First-principles data

rev-vdW-DF2 predicts that HCHO adsorbate on Ru(0001) with a preadsorbed chd density of 1.9 nm⁻² (1.59 nm² cell, chd: 1,3-cyclohexadiene) has a Bader charge on the adsorbate (net) of -0.68 e, an adsorbate-induced work function change of 0.18 eV and a highest harmonic vibrational frequency of the adsorbate of 2924 cm⁻¹.
r2SCAN ΔSCF on r2SCAN+rVV10 geometries gives a surface O atom (bonded to 2 La, and to Hf of the adsorbate; 0.2 Å below the adsorbate-free surface's top heavy atom) beside the adsorbed product of the step O-H* + Hf(NEtMe)4 → O-Hf(NEtMe)3* + HNEtMe on hydroxylated hexagonal La2O3(0001), with 10.0 OH per nm² (coverage 0.83 per nm²) (remark: its lab check passed, but had no case like this; one of several forms of this termination; the surface is metastable, as it has a lower form; the product may have lower forms; a little less sure, as it converged slowly) a binding energy Eb of the oxygen 1s level with respect to the vacuum level of the surface without adsorbates (calibrated to one measured line) of 532.72 eV.
r2SCAN + harmonic transition-state theory gives an extra F atom in amorphous Ru37Ta37N26 (mean over cells, no tunneling) (remark: not checked against measurements; mostly host atoms move at a saddle, so the prefactor is poor; a most stable site has a host atom moved to another place, and a lower one may have been missed; for H in metallic glasses such barriers are mostly above the measured ones; a learned potential made the glass; may be off by several orders of magnitude) a log₁₀[D(25 °C)/(m²/s)] of -56.0, a log₁₀[D(100 °C)/(m²/s)] of -46.0 and a log₁₀[D(400 °C)/(m²/s)] of -28.5.
r2SCAN predicts that an O atom (neighbours Ga at 1.87 Å (which has 4 O), Ga at 1.89 Å (4 O), Ga at 2.04 Å (5 O); 3.32 Å from the defect) at an O vacancy with one H 2.5 Å away (charge -1; as H on metal; the missing O was bonded to 2 Ga and 2 Zn; the metals nearest to the vacant site are Zn at 1.6 Å, Ga at 2.1 Å, Ga at 2.2 Å, Zn at 2.4 Å and Ga at 3.6 Å) in amorphous Ga-Zn mixed oxide with a molar Ga-to-Zn ratio of 2:1 (remark: not checked against measurements; a learned potential made the glass; metals trap two of the electrons; without the cell's charged background, about 0.2 eV higher per unit of positive charge; with the core hole its sign may differ) has an initial-state O 1s core-level binding energy shift relative to the O average in the defect-free film of 0.14 eV and a change in the atom's initial-state O 1s binding energy on introducing the defect of -0.94 eV.